Computed values

With rev-vdW-DF2, we obtain for the reaction CHC(C)NCCHN* → CHC(C)N* + CCHN* on Co/Si-terminated CoSi2(110) a r(N···C) of the scissile bond in the transition structure of 1.81 Å, a TS imaginary mode frequency with a frozen slab (absolute value) of 381 cm⁻¹, a net QTAIM charge on the adsorbate in the transition state of -4.57 e and a zero-point energy correction to the forward activation energy of -0.09 eV.